{"formula": "2D heterostructure Bi2Te2Se/BiBrTe", "xc": "HSE06 with r²SCAN's spin-orbit shift", "computed energy gap of BiBrTe [eV]": 1.41}
{"formula": "CdCl2 on GaSe", "xc": "HSE06 with r²SCAN's spin-orbit shift", "computed energy gap of GaSe [eV]": 2.98, "computed energy gap of CdCl2 [eV]": 5.39}
{"formula": "LaOBr on MoS2", "xc": "HSE06 with r²SCAN's spin-orbit shift", "computed energy gap of MoS2 [eV]": 2.07, "computed energy gap of LaOBr [eV]": 5.54}
{"formula": "2D heterostructure CH/arsenene", "xc": "HSE06 with r²SCAN's spin-orbit shift", "computed energy gap of arsenene [eV]": 2.12, "computed energy gap of CH [eV]": 4.32}
{"formula": "2D heterostructure PbI2/In2Se3-tet", "xc": "HSE06 with r²SCAN's spin-orbit shift", "computed energy gap of In2Se3-tet [eV]": 1.50, "computed energy gap of PbI2 [eV]": 2.54}
{"formula": "2D heterostructure InOCl/PtTe2", "xc": "HSE06 with r²SCAN's spin-orbit shift", "computed energy gap of PtTe2 [eV]": 0.646, "computed energy gap of InOCl [eV]": 4.25}
{"formula": "2D heterostructure MoSe2/Bi2Se3", "xc": "HSE06 with r²SCAN's spin-orbit shift", "computed energy gap of Bi2Se3 [eV]": 0.915, "computed energy gap of MoSe2 [eV]": 1.79}
{"formula": "2D heterostructure InOCl/MoO3", "xc": "HSE06 with r²SCAN's spin-orbit shift", "computed energy gap of MoO3 [eV]": 3.04, "computed energy gap of InOCl [eV]": 4.25}
{"formula": "2D heterostructure PtSe2/CdPSe3", "xc": "HSE06 with r²SCAN's spin-orbit shift", "computed energy gap of CdPSe3 [eV]": 2.37, "computed energy gap of PtSe2 [eV]": 1.74}
{"formula": "2D heterostructure CdCl2/HfSSe", "xc": "HSE06 with r²SCAN's spin-orbit shift", "computed energy gap of HfSSe [eV]": 1.41, "computed energy gap of CdCl2 [eV]": 5.39}
{"formula": "2D heterostructure MoSSe/MoSe2", "xc": "HSE06 with r²SCAN's spin-orbit shift", "computed energy gap of MoSe2 [eV]": 1.79, "computed energy gap of MoSSe [eV]": 1.94}
{"formula": "2D heterostructure MgBr2/MoSTe", "xc": "HSE06 with r²SCAN's spin-orbit shift", "computed energy gap of MoSTe [eV]": 1.49, "computed energy gap of MgBr2 [eV]": 5.90}
{"formula": "2D heterostructure YOBr/WSi2N4", "xc": "HSE06 with r²SCAN's spin-orbit shift", "computed energy gap of WSi2N4 [eV]": 2.73, "computed energy gap of YOBr [eV]": 5.89}
{"formula": "2D heterostructure GeI2/Mo0.75W0.25Se2", "xc": "HSE06 with r²SCAN's spin-orbit shift", "computed energy gap of Mo0.75W0.25Se2 [eV]": 1.78, "computed energy gap of GeI2 [eV]": 2.66}
{"formula": "2D heterostructure WSeTe/InSe", "xc": "HSE06 with r²SCAN's spin-orbit shift", "computed energy gap of InSe [eV]": 2.39, "computed energy gap of WSeTe [eV]": 1.49}
{"formula": "2D heterostructure MoSe2/SnS2", "xc": "HSE06 with r²SCAN's spin-orbit shift", "computed energy gap of SnS2 [eV]": 2.46, "computed energy gap of MoSe2 [eV]": 1.79}
{"formula": "2D heterostructure PtS2/In2Se3-oct", "xc": "HSE06 with r²SCAN's spin-orbit shift", "computed energy gap of In2Se3-oct [eV]": 1.50, "computed energy gap of PtS2 [eV]": 2.62}
{"formula": "2D heterostructure ZrSSe/MoSSe", "xc": "HSE06 with r²SCAN's spin-orbit shift", "computed energy gap of MoSSe [eV]": 1.94, "computed energy gap of ZrSSe [eV]": 1.38}
{"formula": "2D heterostructure CaFI/BiClTe", "xc": "HSE06 with r²SCAN's spin-orbit shift", "computed energy gap of BiClTe [eV]": 1.54, "computed energy gap of CaFI [eV]": 5.25}
{"formula": "2D heterostructure PtSeS/HgI2", "xc": "HSE06 with r²SCAN's spin-orbit shift", "computed energy gap of HgI2 [eV]": 2.56, "computed energy gap of PtSeS [eV]": 2.11}
{"formula": "2D heterostructure YOBr/MoSi2N4", "xc": "HSE06 with r²SCAN's spin-orbit shift", "computed energy gap of MoSi2N4 [eV]": 2.40, "computed energy gap of YOBr [eV]": 5.89}
{"formula": "2D heterostructure HgI2/PdSe2", "xc": "HSE06 with r²SCAN's spin-orbit shift", "computed energy gap of PdSe2 [eV]": 2.25, "computed energy gap of HgI2 [eV]": 2.56}
{"formula": "2D heterostructure GeS/SnS", "xc": "HSE06 with r²SCAN's spin-orbit shift", "computed energy gap of SnS [eV]": 2.13, "computed energy gap of GeS [eV]": 2.38}
{"formula": "In2Se3-oct on WTe2", "xc": "HSE06 with r²SCAN's spin-orbit shift", "remark": "unreliable, as it has next to no gap", "computed energy gap of WTe2 [eV]": 1.14, "computed energy gap of In2Se3-oct [eV]": 1.50}